First-principles data

| compound | theory | remark | result |
|---|---|---|---|
| zinc-blende AlSb (100)/sodalite-type Ca4Al6O13 (100) stack | r2SCAN+rVV10 | - | W_sep 1.09 J m-2; shortest nearest-neighbor distance across the interface 1.74 Å; dipole potential step across the interface 2.23 eV |
| Cr(110) on Y2O3(110) (bixbyite structure) | r2SCAN+rVV10 | this method failed a lab check: a work of adhesion's change between two substrates | W_sep 1.39 J m-2; adhesion work (no more than twice the surface energy of the metal) 1.39 J m-2; equilibrium contact angle 124 degrees |
| orthorhombic Ca3GeO (110) deposited on orthorhombic SrZnO2 (100) | r2SCAN+rVV10 with HSE06 band edges | - | VBM of the film relative to the substrate 3.63 eV; CBM of the film relative to the substrate 0.383 eV |
| Ta-terminated tungsten carbide-type TaN (10−12)–Ga (010) interface | r2SCAN+rVV10 | - | W_sep 3.27 J m-2; adhesion work (no more than twice the surface energy of the metal) 2.64 J m-2; equilibrium contact angle 0 degrees; interface spacing 1.10 Å |
| pyrochlore KOs2O6 | r2SCAN | - | enthalpy of formation -1.31 eV per atom |
| Fm-3m YH2(111) on Fm-3m TaN(100) | r2SCAN+rVV10 | - | W_sep 2.18 J m-2; shortest nearest-neighbor distance across the interface 1.90 Å; contact potential difference (CPD) -0.139 eV |
| P4/mbm KAlF4(001) on Fm-3m SrO(100) | r2SCAN+rVV10 with HSE06 band edges | - | VBM of the film relative to the substrate -4.83 eV; CBM of the film relative to the substrate 0.0923 eV |
| Ta3Rh on amorphous HfO2 | r2SCAN with HSE06 band edges | a learned potential made the glass; doubtful | E_F − E_v at the interface 4.01 eV |
| pyrochlore Gd2Ti2O7 (100)/cubic SrO (100) stack | r2SCAN+rVV10 | - | W_sep 1.23 J m-2; shortest nearest-neighbor distance across the interface 2.02 Å; dipole potential step across the interface 3.39 eV |
| SiO2 (001) [I-42d]/hexagonal AlN (10-10) stack | r2SCAN+rVV10 | - | W_sep 1.87 J m-2; shortest nearest-neighbor distance across the interface 1.71 Å; dipole potential step across the interface 2.02 eV |
| Rh(111) on ZrSiO4(100) (zircon structure) | r2SCAN+rVV10 | - | interface spacing 2.01 Å |
| PdGe on an In2AsP (110) substrate | r2SCAN with HSE06 band edges | this method failed a lab check: a barrier's change between two contacts on one III–V crystal; this method failed a lab check: a barrier's change between two nitrides or other such compounds on Si or Ge | E_c − E_F at the interface -0.0453 eV; E_F − E_v at the interface 0.796 eV |
| ZrNCl monolayer/AuAl2 (111) interface | r2SCAN+rVV10 with HSE06 band edges | this method failed a lab check: a barrier's change between two contacts, against spectra | E_c − E_F at the interface 0.123 eV; E_F − E_v at the interface 2.76 eV |
| 4H-SiC covered by amorphous Sc0.6Hf0.4O1.7 | r2SCAN with hybrid band edges | a learned potential made the glass; this method failed a lab check: barrier for electrons | conduction band offset (CBO, the insulator relative to the semiconductor) 0.770 eV |
| tetragonal CdAs2 (100) deposited on cubic InP (111)B | r2SCAN+rVV10 with HSE06 band edges | - | VBM of the film relative to the substrate 0.117 eV; CBM of the film relative to the substrate -0.356 eV |
| hexagonal MgB2 (0001)/orthorhombic InGaN2 (100) [wurtzite (11-20)] | r2SCAN+rVV10 with HSE06 band edges | this method failed a lab check: a barrier's change between two metals on one substrate | E_c − E_F at the interface -0.497 eV; E_F − E_v at the interface 2.09 eV |